Calculated properties

Calculations on the surface reaction SiHN(C(CH<sub>3</sub>)(NCH<sub>3</sub>))(CH<sub>3</sub>)(ads) → SiN(C(CH<sub>3</sub>)(NCH<sub>3</sub>))(CH<sub>3</sub>)(ads) + H(ads) on CoSi(100) (Co/Si termination) with rev-vdW-DF2 yield a Si-H distance in the transition state (breaking bond) of 2.44 Å, a magnitude of the transition state's imaginary frequency (rigid slab) of 265 cm-1, a net Bader charge on the adsorbate in the transition state of 0.23 e and a zero-point correction to the forward barrier of -0.04 eV.
With rev-vdW-DF2, we obtain for Si<sub>3</sub>H<sub>8</sub>* → SiH<sub>3</sub>SiHSiH<sub>3</sub>* + H* on the Si-terminated NiSi<sub>2</sub>(111) surface a Si-H distance in the transition state (breaking bond) of 1.73 Å, a magnitude of the transition state's imaginary frequency (rigid slab) of 497 cm-1, a net Bader charge on the adsorbate in the transition state of -0.26 e and a zero-point correction to the forward barrier of -0.10 eV.